Computed values

[rev-vdW-DF2] Mn_5 cluster on the clean GaN(10-10) surface, non-reacted adsorption configuration (remark: the same calculation in r2SCAN+rVV10 missed its lab check): energy of the heaped or upright form less the flat-lying form = 0.94 eV
[HSE06 (partly with r²SCAN force constants) + T-matrix] diamond cubic Si (Fd-3m), interstitial Ni, neutral (remark: not checked against measurements; rough, as an atom is too loosely held to be harmonic): phonon-scattering resonance frequency f_res = 1.1 THz
[HSE06] α-V2C, r²SCAN geometry, a < c < b setting: ballistic conductance per unit area across the (111) plane = 0.338 ×10¹⁵ S/m²
[rev-vdW-DF2//r²SCAN+rVV10] amorphous Al2O3 with 7.2 OH/nm², reaction O-[C3H9Si]* + Ru(EtCp)2 → O-Ru(EtCp)* + [C3H9Si]EtCp (Ru(EtCp)2 = bis(ethylcyclopentadienyl)ruthenium) at a full inhibitor layer of (dimethylamino)trimethylsilane (bound by SiMe3(NMe2) + H* → SiC3H9* + C2H7N; 2.7 per nm²), 1.11 nm² of surface per supercell (remark: not checked against measurements; one patch of a glass that a learned potential made; the slab has a lower form): ΔE_r for forming the adsorbed products from the non-interacting reactants = 3.31 eV, reaction energy to the fully separated products, referenced to the separated reactants = 3.65 eV
[ωB97X-D3(BJ)] gas-phase reaction MoO2Br2 + SiH3OSiOSiH3 → MoO2(SiBr(OSiH3)2)Br, second reactant: a molecular model of a twofold Si, which is a silylene; surface modeled: silica (remark: a species has a lower, rearranged form): separation in the product of the molybdenum and bromine atoms whose bond was cleaved = 3.64 Å, BO_Mayer(Mo–Br) of the broken bond in the product = 0.08, r(Mo–Si) for the bond formed in the product = 2.52 Å, Mayer bond index for the Mo-Si bond formed in the product = 0.88, r(Si–Br) for the bond formed in the product = 2.22 Å, Mayer bond index for the Si-Br bond formed in the product = 1.10
[PBEsol ΔSCF on r²SCAN+rVV10 geometries] hydroxylated MgO(111), with 13.1 bridging OH per nm², surface O atom (bonded to H and 3 Mg, and to O of the adsorbate; donating 2 H bonds to O; 0.2 Å above the adsorbate-free surface's top heavy atom) beside adsorbed atomic O, coverage 1.09 per nm² (remark: at best metastable, as a reacted form is lower; less sure, as electrons probably drifted into a level that the hole pulls down): O 1s core-electron binding energy (CEBE) from the adsorbate-free substrate's vacuum level on a scale anchored to one measured line = 536.61 eV, oxygen 1s core-electron binding energy shift (ΔCEBE) from the same level in the substrate = 4.25 eV
[r²SCAN on r²SCAN+rVV10 geometries] unsupported 6-cation-layer HfO2 (001) slab cleaved from the tetragonal P42/nmc phase, HCl adsorbed on both surfaces at 1 per 25 Å² each, indexed to lattice parameters 3.6, 3.6 and 5.2 Å (remark: not checked against measurements; the film left that phase as it relaxed, and what it became depends on the search; sensitive to the arrangement of H): absolute value of the vacuum-level discontinuity across the film = 0.22 eV
[r²SCAN] H at the Mo/β-Si3N4 coincidence phase boundary, (110) plane of Mo against (0001) plane of β-Si3N4, optimal segregation site, A = 1.05 nm² per solute, coincidence lattice of 15:2 surface meshes, azimuthal rotation 19.5°, Si3N4 strained by 3.6% and 1.5% (remark: an idealized interface, with no sites tried inside the Si3N4): shortest H-Mo distance from the solute = 1.80 Å, shortest H-Si distance from the solute = 2.19 Å, net Bader charge of the H solute = -0.37 e, V_Voronoi of the H solute = 13.4 Å³
[r²SCAN on r²SCAN+rVV10 geometries] OH-containing amorphous SiO2 (OH/Si molar ratio 1/6, cell composition Si36O75H6), reaction Si-OH + NH3 → Si-NH2 + H2O of one molecule with one Si-OH bond, for cleavage of one 1.62 Å bond chosen for its low final-state energy, with attack on Si bound to 4 O and the leaving-group O joining 1 H and 1 Si at 114° (remark: the same calculation in r2SCAN+rVV10 missed its lab check on reaction energies; the glass is a bond-switching model): ΔE_rxn (vs. free molecule + empty glass, by-product removed to the gas phase, negative = favourable) = 0.46 eV
[r²SCAN+rVV10//rev-vdW-DF2] *C2H4 + *O → *CH2CH + *OH on Mo(111) (remark: not checked against measurements): ΔE_rxn (species adsorbed separately) = 0.52 eV
[HSE06 (partly with r²SCAN force constants) + T-matrix and Boltzmann transport] 4H-SiC, substitutional Li impurity at the Si site, polytype 4H, quasicubic silicon site, charge-neutral with 3 unpaired electrons, 1×10^20 defects per cm³, mean over all directions (remark: the same calculation in r2SCAN missed its lab check; leaves out scattering by the defect's spin or reorientation; the change in the bonds probably reaches beyond the atoms calculated; from a small supercell, whose images affect the defect strongly): phonon thermal conductivity degradation (T = 300 K) = 59 %, added lattice thermal resistivity Δ(1/κ_L) at 300 K = 3.1 m K/kW
[PBE0-D3(BJ)//ωB97X-D3(BJ)] gas-phase dissociative ionization e⁻ + MoO2Cl(NEt2) → MoOCl(NEt2) + O⁺ + 2 e⁻ (remark: not checked against measurements; a ground state's spin is unsure): thermochemical reaction threshold ΔE(0 K) = 20.17 eV
[r²SCAN+SOC] L12 ZrRh3 (Pm-3m) (remark: not checked against measurements): electron-phonon coupling constant λ = 0.414, transport EPC constant λ_tr = 0.411, ω_log = 18.5 meV
[ωB97M-V/SMD//B3LYP-D4 with no outer waters] aqueous conversion of [TeO2F2(OH)2]²⁻ (octahedral, singlet) to [TeO3F2]²⁻ (trigonal bipyramidal, singlet), stoichiometry completed with H₂O(l) (remark: not checked against measurements): standard free energy change ΔG° at 25 °C = 0.0 kJ/mol
[CCSD(T)//ωB97X-D3(BJ)] gas-phase dissociative ionization e⁻ + SnH2(NHMe2) → SnH2⁺ (as loosely held pieces) + HNMe2 + 2 e⁻ (remark: not checked against measurements): thermochemical reaction threshold ΔE(0 K) = 8.82 eV
[r²SCAN] orthorhombic Hf0.5Zr0.5O2 sandwiched between two TiN(111) electrodes, added Al atom (bonded to 2 N at 1.98 to 2.29 Å, 2 Ti at 2.98 to 3.10 Å and 2 Zr at 2.99 to 3.12 Å; in the electrode's outer plane that the polarization points towards) at Al on Ti's site (in the electrode's outer plane that the polarization points towards) in a stack (remark: one small model of the interface; includes a wider rearrangement of the stack; atoms move off their sites; the stack's own moments are left out): aluminum net charge from Bader partitioning of the ground-state density = 0.29 e